compound  symmetry  method  result  experimental value
AlB2-type niobium diboride  -  DFT (PBEsol)  lattice constant a 3.094 Å; lattice constant c 3.292 Å; density 6.967 g/cm³; mean distance to the nearest neighbour 2.001 Å  a = 3.086 Å (hexagonal), density = 6.9 g/cm³
In3N2As  P3m1  DFT (PBEsol)  volume 19.0 Å³/atom  -